DFT results

When Rb2PtC2 (#164) (lattice parameters set to Cs2PtC2 values) is calculated with HSE06@PBE, the theoretical energy gap is 1.71 eV.
We ran PBE0@PBE on zinc-blende hafnium monocarbide (+2.4% strain applied along the [111] axis) (remark: doubtful: the step to a band edge, which was taken from another method's bands, may not hold here) and found that its theoretical energy gap is 1.50 eV.
When TiGeO4 (#65) ((001)-plane biaxial strain: +1.6%) is calculated with GLLB-SC, the theoretical energy gap is 3.08 eV.
We ran DFT (LDA) on WMoSeTe3 (#156) ((0001)-plane biaxial strain: +1.2%) and found that its theoretical energy gap is 0.39 eV.
We ran GLLB-SC on WGePbO6 (#3) and found that its theoretical energy gap is 5.15 eV.
We ran AM05 on ordered Ga0.5Al0.5N (#156) (-1% strain applied along the [1-100] axis) and found that its theoretical energy gap is 2.63 eV.
We ran DFT-PBEsol on GaAlPSb (R3m) (-0.75% biaxial strain in the (0001) plane) and found that its theoretical energy gap is 0.00 eV.
When In2PI (#187) (external pressure of 4 GPa) is calculated with DFT-HSE06, the theoretical energy gap is 0.00 eV.
When a sheet of ZrS2 is calculated with PBE0@PBE, the theoretical energy gap is 2.76 eV.
We ran DFT (LDA) on ordered Si0.5Ge0.5 (#156) and found that its theoretical energy gap is 0.30 eV. When Si0.5Ge0.5 (alloy, amorphous) is measured, the optical gap is 1.43 eV (film, hydrogenated a-Si,Ge:H, about 50 at.% Ge, magnetron sputtered, Tauc plot).
We ran rSCAN on Tl2PbSnICl5 (#47) and found that its theoretical energy gap is 1.22 eV.
When SmBCO (Sm-123) is calculated with DFT-PBEsol, the theoretical energy gap is 0.00 eV.
When Sr4Al2TaNbO12 (I4/mmm) is calculated with HSE06@PBE, the theoretical energy gap is 2.77 eV.
We ran optB88-vdW on Hf2S3Se (P3m1) (remark: doubtful: the gap is so narrow that the bands may be crossed or inverted) and found that its theoretical energy gap is 0.13 eV.
We ran HSEsol on In5AlP2Sb4 (#156) and found that its theoretical energy gap is 0.00 eV.
We ran vdW-DF on Sr2ZrTiO6 (#38) and found that its theoretical energy gap is 2.89 eV.